First-principles data

Formula, Case, Theory, Remark, "Monolayer thickness (from the uncoated surface's top atom to the molecules', not counting H) [Å]"
bare anatase TiO2(101), "ordered monolayer of the carboxylic acid C12H24O3 (R-COOH → RCOO* + H*, R = 11-hydroxyundecyl, H* on a surface anion), 5.17 molecules per nm², 2 per cell", rev-vdW-DF2, this kind of calculation missed its lab check, 15.5
pristine (10-10) face of GaN, "ordered monolayer of the phosphonic acid C11H26NO3P (R-PO(OH)2 → RPO3H* + H*, R = 11-aminoundecyl, H* on a surface anion), molecular coverage 4.06 nm⁻², 2 per periodic cell", rev-vdW-DF2, "this kind of calculation missed its lab check; protons moved, so the layer isn't quite the equation's product", 14.1
bare Au(111) substrate, "ordered monolayer of the phosphonic acid C11H25O3P (R-PO(OH)2 → RPO3H* + ½ H2, R = undecyl), molecular coverage 4.58 nm⁻², 1 per periodic cell", rev-vdW-DF2, this kind of calculation missed its lab check; without the herringbone reconstruction, 14.6
pristine (110) face of NiAl, "ordered monolayer of the phosphonic acid C2H7O3P (R-PO(OH)2 → RPO3H* + ½ H2, R = ethyl), molecular coverage 3.46 nm⁻², 2 per periodic cell", rev-vdW-DF2, this kind of calculation missed its lab check, 4.9
bare Ni(111) substrate, "ordered monolayer of the amine C4H11N (R-NH2 → RNH2*, R = butyl), molecular coverage 4.81 nm⁻², 1 per periodic cell", rev-vdW-DF2, this kind of calculation missed its lab check, 6.6
bare hexagonal La2O3(0001), "ordered monolayer of the sulfonic acid C6H6O3S (R-SO3H → RSO3* + H*, R = phenyl, H* on a surface anion), molecular coverage 3.74 nm⁻², 2 per periodic cell", rev-vdW-DF2, this kind of calculation missed its lab check; includes a rearrangement of the surface, 6.4
pristine (110) face of RuO2, "ordered monolayer of the amine C6H7N (R-NH2 → RNH2*, R = phenyl), molecular coverage 2.55 nm⁻², 1 per periodic cell", rev-vdW-DF2, "this kind of calculation missed its lab check; r2SCAN+rVV10's magnetism here may be an artefact; without spin, though the layer may be magnetic", 3.1
bare Al(111) substrate, "ordered monolayer of the carboxylic acid C13H26O2 (R-COOH → RCOO* + ½ H2, R = dodecyl), molecular coverage 3.63 nm⁻², 1 per periodic cell", rev-vdW-DF2, this kind of calculation missed its lab check, 12.4